DFT results

compound  case  functional  remark  result
association complex formed by Al(CH3)2Cl and SiH2I2 in the gas phase before they exchange ligands to yield Al(CH3)2I and SiH2ClI  singlet  ωB97X-D3(BJ)  -  Al-Cl distance (bond that the reaction breaks) 2.15 Å; Al-Cl Mayer bond order (bond that the reaction breaks) 1.00; Si-I distance (bond that the reaction breaks) 2.45 Å; Si-I Mayer bond order (bond that the reaction breaks) 1.03; Al-I distance (bond that the reaction forms) 2.85 Å; Al-I Mayer bond order (bond that the reaction forms) 0.34
the reaction CH3CHC* → CH2CHC* + H* on Sc/Si-terminated ScSi(010) (axes c < a < b)  -  harmonic transition-state theory on RPBE//rev-vdW-DF2  -  log10 of the forward rate constant in s⁻¹ (200 °C) 4.6; log10 of the forward rate constant in s⁻¹ (300 °C) 6.1; log10 of the forward rate constant in s⁻¹ (400 °C) 7.2; log10 of the backward rate constant in s⁻¹ (300 °C, per site at unit coverages) 5.0
amorphous oxide of In and Zn in the atomic ratio 5:1  O atom (bonded to 4 In at 2.08 to 2.61 Å), defect-free, quenched sample 4  r2SCAN with semicore states  such values missed their lab check; a learned potential made the glass  quadrupole coupling C_Q of ¹⁷O 3.59 MHz
β-gallium sesquioxide  C–Li defect pair (C(O)–Li(Ga)), charge +2, at a 6-fold site of Ga, 3-fold site of O and a 4-fold site of O, C1 symmetry, local vibrational mode: the highest of 3, mainly a stretch of O-C  r2SCAN meta-GGA  the structure may be metastable in r2SCAN  share of the mode's kinetic energy (on the defect's C) 0.66; share of the mode's kinetic energy (on an O 1.28 Å from the defect's C) 0.29; share of the mode's kinetic energy (on an O 1.30 Å from the defect's C) 0.04